formula, space group, system, method, remark, result
orthorhombic ordered Ba0.75Sr0.25O, Cmmm, strontium vacancy, r²SCAN with HSE06 band edges, further charges may be stable, "0–0 transition energy for electron capture starting from charge state -1 2.47 eV; reorganisation energy λ for electron capture by a centre of charge -1 0.79 eV; mean phonon energy ħω for electron capture at q = -1 41 meV; lower bound on the Huang–Rhys factor S for electron capture in charge state -1 19.0; classical NMP barrier (e⁻ capture, initial charge state -1) 0.90 eV; emission peak energy for radiative electron capture in charge state -1 1.69 eV"
wurtzite MgSe, P6_3mc, vanadium atom occupying a magnesium lattice site, r²SCAN+rVV10 with HSE06 band edges, -, "ZPL (h⁺ capture at q = 0) 1.98 eV; E_rel (h⁺ capture at q = 0) 0.51 eV; mean energy of the phonons coupled to hole capture by a centre of charge 0 27 meV; lower bound on the electron–phonon coupling strength (Huang–Rhys S) for hole capture at defect charge 0 18.8; classical hole capture barrier from the configuration coordinate diagram (initial charge 0) 1.05 eV; Eem (radiative h⁺ capture, initial charge 0) 1.47 eV"
Bi2S6O21, P-1, "Pb on Bi's site, site 2i at 0.08 0.09 0.26", r²SCAN with HSE06 band edges, further charges may be stable, "0–0 transition energy for electron capture starting from charge state 0 4.14 eV; reorganisation energy λ for electron capture by a centre of charge 0 1.58 eV; mean phonon energy ħω for electron capture at q = 0 79 meV; classical NMP barrier (e⁻ capture, initial charge state 0) 1.04 eV; emission peak energy for radiative electron capture in charge state 0 2.56 eV; full width at half maximum of the emission band at 300 K for electron capture at charge 0 0.87 eV"
Zr(HPO4)2·H2O, P21/c, "H vacancy, site 4e at 0.31 0.72 0.83", r²SCAN+rVV10 with HSE06 band edges, "further charges may be stable; The perfect crystal gains by a distortion that a defect or a carrier set off in another calculation, so it is probably unstable at 0 K, and these numbers are for the undistorted form", "0–0 transition energy for electron capture starting from charge state 0 4.17 eV; reorganisation energy λ for electron capture by a centre of charge 0 2.24 eV; mean phonon energy ħω for electron capture at q = 0 127 meV; lower bound on the Huang–Rhys factor S for electron capture in charge state 0 17.6; classical NMP barrier (e⁻ capture, initial charge state 0) 0.42 eV; emission peak energy for radiative electron capture in charge state 0 1.93 eV"
orthorhombic Ca2Al2O5, Fmmm, "aluminum vacancy, 8g site at (0.32, 0, 0)", r²SCAN with HSE06 band edges, -, "0–0 transition energy for electron capture starting from charge state -2 3.14 eV; reorganisation energy λ for electron capture by a centre of charge -2 1.41 eV; mean phonon energy ħω for electron capture at q = -2 59 meV; lower bound on the Huang–Rhys factor S for electron capture in charge state -2 24.1; classical NMP barrier (e⁻ capture, initial charge state -2) 0.52 eV; emission peak energy for radiative electron capture in charge state -2 1.72 eV"
β-Ga2Se3, Cc, native selenium interstitial, r²SCAN with HSE06 band edges, further charges may be stable, "0–0 transition energy for electron capture starting from charge state +1 1.57 eV; reorganisation energy λ for electron capture by a centre of charge +1 0.59 eV; mean phonon energy ħω for electron capture at q = +1 16 meV; lower bound on the Huang–Rhys factor S for electron capture in charge state +1 36.6; classical NMP barrier (e⁻ capture, initial charge state +1) 0.41 eV; emission peak energy for radiative electron capture in charge state +1 0.98 eV"
2H-WSe2, P6_3/mmc, silicon atom occupying a selenium lattice site, r²SCAN+rVV10 with HSE06 band edges, -, "0–0 transition energy for electron capture starting from charge state 0 0.97 eV; reorganisation energy λ for electron capture by a centre of charge 0 0.22 eV; mean phonon energy ħω for electron capture at q = 0 32 meV; lower bound on the Huang–Rhys factor S for electron capture in charge state 0 6.8; classical NMP barrier (e⁻ capture, initial charge state 0) 0.65 eV; emission peak energy for radiative electron capture in charge state 0 0.76 eV"
ZnInGaO4, R3m, V on Zn's site, HSE06, further charges may be stable, "0–0 transition energy for electron capture starting from charge state +3 1.60 eV; reorganisation energy λ for electron capture by a centre of charge +3 1.08 eV; mean phonon energy ħω for electron capture at q = +3 88 meV; lower bound on the Huang–Rhys factor S for electron capture in charge state +3 12.3; classical NMP barrier (e⁻ capture, initial charge state +3) 0.06 eV"
monoclinic Sr2ZnWO6, P2_1/c, aluminum atom occupying a zinc lattice site, r²SCAN with HSE06 band edges, "further charges may be stable; The perfect crystal gains by a distortion that a defect or a carrier set off in another calculation, so it is probably unstable at 0 K, and these numbers are for the undistorted form", "ZPL (h⁺ capture at q = 0) 3.74 eV; E_rel (h⁺ capture at q = 0) 0.89 eV; mean energy of the phonons coupled to hole capture by a centre of charge 0 79 meV; lower bound on the electron–phonon coupling strength (Huang–Rhys S) for hole capture at defect charge 0 11.3; classical hole capture barrier from the configuration coordinate diagram (initial charge 0) 2.27 eV; Eem (radiative h⁺ capture, initial charge 0) 2.85 eV"
orthorhombic Y2WO6, P2_12_12_1, "yttrium vacancy, 4a (0.02, 0.1, 0.47)", r²SCAN with HSE06 band edges, -, "0–0 transition energy for electron capture starting from charge state -2 2.87 eV; reorganisation energy λ for electron capture by a centre of charge -2 1.35 eV; mean phonon energy ħω for electron capture at q = -2 55 meV; lower bound on the Huang–Rhys factor S for electron capture in charge state -2 24.6; classical NMP barrier (e⁻ capture, initial charge state -2) 0.43 eV; emission peak energy for radiative electron capture in charge state -2 1.52 eV"
YVO4, I41/amd, N on O's site, HSE06, -, "0–0 transition energy for electron capture starting from charge state 0 2.33 eV; reorganisation energy λ for electron capture by a centre of charge 0 1.06 eV; mean phonon energy ħω for electron capture at q = 0 80 meV; lower bound on the Huang–Rhys factor S for electron capture in charge state 0 13.2; classical NMP barrier (e⁻ capture, initial charge state 0) 0.38 eV; emission peak energy for radiative electron capture in charge state 0 1.26 eV"
orthorhombic NaLaGa4S8, Fddd, "gallium vacancy, 32h site at (0.09, 0.3, 0.25)", r²SCAN with HSE06 band edges, further charges may be stable, "0–0 transition energy for electron capture starting from charge state 0 1.69 eV; reorganisation energy λ for electron capture by a centre of charge 0 0.78 eV; mean phonon energy ħω for electron capture at q = 0 32 meV; classical NMP barrier (e⁻ capture, initial charge state 0) 0.27 eV; emission peak energy for radiative electron capture in charge state 0 0.91 eV; full width at half maximum of the emission band at 300 K for electron capture at charge 0 0.50 eV"